First-principles data

Crystal	Space group	System	Method	Remark	Result
reactant complex of the gas-phase reaction HfCpCl3 + SiF(OH)(OSiH3)2 → Hf(OSiF(OSiH3)2)CpCl2 + HCl	-	singlet; second reactant: a molecular model of a silanol beside a fluoride; surface modeled: silica	r²SCAN-D4//ωB97X-D3(BJ)	not checked against measurements	enthalpy at 298 K relative to the separated reactants -49.5 kJ/mol
Co	Fm3̄m, cubic	O bound to a monovacancy, ferromagnetic phase, 5 Co in the first coordination shell of O	RPBE	not checked against measurements	binding energy of interstitial O to the vacancy (positive if they attract, without zero-point energy) 0.99 eV; binding energy of interstitial O to the vacancy (positive if they attract, with zero-point energy) 0.99 eV
an adatom of Cl on free-standing monolayer 1T-ZrSe2	-	-	HSE06	a carrier spreads over the cell; such sites, shapes and spins missed their lab check	net spin moment (charge 0) 1 μB; distance from the Cl atom to its nearest neighbour, Zr (charge 0) 2.43 Å; height of the Cl atom above the sheet's outer atomic plane (charge 0) 1.72 Å; Bader charge of the Cl atom (charge 0) -0.61 e
C diffusion along the Σ11 symmetric tilt grain boundary of fcc Rh with boundary plane (113) and tilt axis [11̄0]	-	-	r2SCAN	this method missed its lab check	activation energy including any defect formation (along [1-10]) 1.18 eV; activation energy including any defect formation (along [33-2]) 1.31 eV; activation energy in the easiest direction minus the bulk's -0.44 eV; activation energy in the easiest direction minus the bulk's, plus the segregation energy -0.74 eV
Hf₀.₂₅Zr₀.₇₅O₂ in the polar orthorhombic phase (space group Pca2_1, No. 29) with uncompensated V_O on 3.12% of O sites	-	cell relaxed to zero stress, single Zr₂₄Hf₈O₆₂ SQS, all units switched together through Pbcm, oxygen penetrating the cation planes	r²SCAN+rVV10	not checked against measurements	switching barrier 120.6 meV per formula unit; energy of the reversed state relative to the start, with the dopants left in place 3.5 meV per formula unit; spontaneous polarization (half the charge switched along c) 65.0 μC/cm²
amorphous Ta2O5 with 4.7 OH per nm²	-	reaction O-H* + Ru(acac)2(CO)2 → O-Ru(acac)(CO)2* + Hacac (Ru(acac)2(CO)2 = bis(acetylacetonato)dicarbonylruthenium), 1.27 nm² cell	optB88-vdW//r²SCAN+rVV10	not checked against measurements; one patch of a glass that a learned potential made; the slab has a lower form	reaction energy (from the separated reactants to the adsorbed products) -0.77 eV; reaction energy (from the separated reactants to the separated products) -0.52 eV; desorption energy of the gaseous product 0.25 eV
B2 on Si-terminated TaSi₂(101̄2)	-	-	rev-vdW-DF2	-	shortest bond from adsorbate B to surface Si 1.86 Å; shortest bond from adsorbate B to surface Ta 2.33 Å; B-B bond length within the adsorbate 1.58 Å
the reaction CHCHCHCHC* → CHCHCHC* + CH* on Al/Ni-terminated NiAl(110)	-	-	harmonic transition-state theory on optB88-vdW//rev-vdW-DF2	the same calculation in rev-vdW-DF2 missed its lab check on barriers	log10 of the forward rate constant in s⁻¹ (200 °C) -3.4; log10 of the forward rate constant in s⁻¹ (300 °C) -0.6; log10 of the forward rate constant in s⁻¹ (400 °C) 1.4; log10 of the backward rate constant in s⁻¹ (300 °C, per site at unit coverages) 2.9
clean Si-Co-Si trilayer-terminated CoSi₂(111)	-	surface Si atom (bonded to 3 Co and 2 Si, and to O of the adsorbate; 1.4 Å below the adsorbate-free surface's top heavy atom) beside reacted N2O (split into N2 (on Co) and O (on Si)), θ = 0.91 nm⁻²	RPBE ΔSCF on r²SCAN+rVV10 geometries	its lab check passed, but had no case like this; other products may be lower	core-level Si 2p3/2 binding energy (from the Fermi level, calibrated to one measured line) 99.97 eV; core-level Si 2p3/2 binding-energy shift (relative to the substrate's own line) 0.47 eV
Si dangling bond with mixed back-bonding (two C, one N) near nitrided-SiO2-covered 4H-SiC(11-20)	-	0.6 Å into the 4H-SiC from interface 1, total charge 0, reaction: Si-H → bare Si + H on a nearby anion	RPBE + transition-state theory with a kT/h prefactor	one path at one site in one model; the same calculation in HSE06 missed its lab check	log10 of the zero-point-corrected forward rate per second (at 125 °C) -19.7; log10 of the zero-point-corrected forward rate per second (at 400 °C) -6.1
In-doped ZnO (P63mc, 2.08% of Zn sites substituted, 8.8×10²⁰ cm⁻³)	-	regularly spaced neutral dopants, constrained to the pristine r2SCAN cell, no SO coupling	LAK on r²SCAN geometries	the same calculation in HSE06 missed its lab check	rise of the absorption edge (undoped host with as many electrons in rigid bands) 1.140 eV; optical effective mass (undoped host with as many electrons in rigid bands) 0.438 m_e; unscreened plasma energy (undoped host with as many electrons in rigid bands) 1.67 eV
gas-phase DEA reaction RuCl(CO)₃ + e⁻ → Ru(CO)₃⁻ + Cl	-	-	r²SCAN-D4//ωB97X-D3(BJ)	not checked against measurements	thermochemical threshold energy at 0 K 1.49 eV